WSnS4 (Imma), -0.5% uniaxial strain along [010]
functional: rev-vdW-DF2
density of states within about 0.4 eV of the Fermi level: 0.394 states/eV per atom

SnSb2S2Te2, 2D slab, +1% in-plane biaxial strain
functional: PBE
energy relative to the unstrained cell: 1.419 meV/atom
mean in-plane stress, positive in tension: 1.029 N/m

YScO3 (P2/m)
functional: LDA
mean electron effective mass: 1.16 m_e

TaHg3 (Pm-3m)
functional: SevenNet-0 (machine-learned potential)
remark: without LO-TO splitting
highest zone-center phonon frequency: 122 cm-1

β-NaS
functional: PBE
lowest optical phonon at the zone centre (negative if imaginary): 66.87 cm⁻¹

CsCaClI2 (P4/mmm)
functional: PBE
density: 3.581 g/cm³
mean distance to the nearest neighbour: 3.168 Å
lattice constant a: 6.312 Å
lattice constant c: 5.379 Å
mean distance from the Ca site to its 6 nearest neighbours: 3.001 Å

orthorhombic-I HfO2 (Pbca), +1.6% equibiaxial strain in (100), other strain components zero
functional: PBEsol
computed band gap: 3.90 eV
expt.: unstrained HfO2 (amorphous): band gap 5.7 eV (electron energy loss spectroscopy)

PdNi (R-3m), ε_biax = -2% in the (0001) plane
functional: MEAM (force field)
volume: 12.9 Å³/atom

InGaN2 (P6_3mc), under 4 GPa pressure
functional: PBE
volume: 12.7 Å³/atom

L12 ScIr3 (Pm-3m)
functional: PBE
remark: without LO-TO splitting
highest zone-center phonon frequency: 253 cm-1

W2Se3O, 2D slab
functional: PBEsol
remark: doubtful
electron affinity: 3.26 eV

LuAgS2 (I4_1/amd), ε_biax = -0.8% in the (100) plane
functional: PET-OMat-S (machine-learned potential)
volume: 21.2 Å³/atom